Formula, Space group, Case, lab value, Theory, Result
Pd5Pt3As16, #2, spin-unpolarized, -, r2SCAN+rVV10, density 8.91 g/cm³; cohesive energy 4.18 eV/atom; states at Fermi level 0.043 per eV per atom
Tm3Fe5O12, #230, -, density = 6.946 g/cm³ (garnet), r2SCAN+U+rVV10, density 7.08 g/cm³; energy above competing phases 17 meV/atom
Sc3Nb2N4S2, #166, -, -, r2SCAN, density 4.96 g/cm³; energy above competing phases 102 meV/atom; cohesive energy 6.33 eV/atom; states at Fermi level 0.22 per eV per atom
Sc6TaTe7I7, #147, -, -, r2SCAN+D4, density 5.27 g/cm³
Cs2PdSi5S12, #140, -, -, r2SCAN, density 2.30 g/cm³; energy above competing phases 2 meV/atom; cohesive energy 4.14 eV/atom
GeWSiN4, R3m, -, -, r2SCAN, density 7.29 g/cm³; energy above competing phases 10 meV/atom; cohesive energy 5.78 eV/atom
Ta3Cd2C2, #166, -, -, r2SCAN, density 12.53 g/cm³; cohesive energy 6.32 eV/atom; states at Fermi level 0.437 per eV per atom
Bi8As16O35, #1, -, -, r2SCAN+rVV10, density 6.19 g/cm³; energy above competing phases 34 meV/atom; cohesive energy 4.18 eV/atom
YB2C2, P4/mbm, -, -, r2SCAN, density 4.38 g/cm³; energy above competing phases -48 meV/atom; cohesive energy 6.88 eV/atom; states at Fermi level 0.18 per eV per atom
HfMnSi, #62, -, -, r2SCAN, density 9.26 g/cm³; energy above competing phases -89 meV/atom; cohesive energy 5.48 eV/atom; states at Fermi level 0.24 per eV per atom
Mg7Cu8CdP8, #115, -, -, r2SCAN, density 4.38 g/cm³; energy above competing phases 130 meV/atom; cohesive energy 3.30 eV/atom
PrEu2O3, #164, -, -, r2SCAN, density 8.49 g/cm³; energy above competing phases 10 meV/atom; states at Fermi level 0.31 per eV per atom